{"compound": "ZrAu2Al2", "space_group": "P-3m1, trigonal", "method": "r²SCAN", "formation energy [eV per atom]": -0.46}
{"compound": "CuFe2O4", "space_group": "P-1, triclinic", "method": "r2SCAN+U", "volume [Å³ per atom]": 10.9}
{"compound": "K3Na(SeS)(CO3)", "space_group": "P3, trigonal", "method": "HSEsol", "volume [Å³ per atom]": 21.9}
{"compound": "Ni5Rh6Be5", "space_group": "P4/mmm, tetragonal", "method": "r²SCAN", "remark": "the magnetic order is undecided", "largest atomic moment [μB]": 0.88, "magnetisation [T]": 0.00, "size of the spin polarisation at Fermi level [%]": 0.00, "lead of parallel spins over the best other order [meV per magnetic atom]": -1}
{"compound": "CuMoS2", "space_group": "P2_1/c, monoclinic", "method": "r2SCAN+rVV10", "density [g/cm³]": 5.68, "energy above competing phases [meV/atom]": 34, "cohesive energy [eV/atom]": 4.78, "states at Fermi level [per eV per atom]": 0.10}
{"compound": "ZrCo5", "space_group": "F-43m, cubic", "method": "PBEsol", "shear modulus [GPa]": 83, "Young's modulus [GPa]": 220}
{"compound": "BiRu2O5", "space_group": "Pnn2, orthorhombic", "method": "r2SCAN+rVV10", "net magnetic moment [μB per atom]": 0.00}
{"compound": "YBiCoS5", "space_group": "P1, triclinic", "method": "r2SCAN+rVV10", "remark": "the magnetic order is undecided", "net magnetic moment [μB per atom]": 0.12}
{"compound": "Pb3Se4", "space_group": "C2", "method": "r2SCAN+rVV10", "volume [Å³ per atom]": 28.7}
{"compound": "Ni2GaAl3O8", "space_group": "P4_122, tetragonal", "method": "r²SCAN", "shear modulus [GPa]": 112}
{"compound": "CsRbNiIrO6", "space_group": "R-3m, rhombohedral", "method": "r²SCAN", "remark": "the magnetic order is undecided", "largest atomic moment [μB]": 1.74, "magnetisation [T]": 0.00, "size of the spin polarisation at Fermi level [%]": 0.00, "lead of parallel spins over the best other order [meV per magnetic atom]": -4}
{"compound": "Sn3O5", "space_group": "Pbca, orthorhombic", "method": "r2SCAN+rVV10", "volume [Å³ per atom]": 13.9}